Calculations on Cu5Si [C2/m] with vdW-DF2 yield a density of states within about 0.2 eV of the Fermi energy of 0.306 states/eV per atom.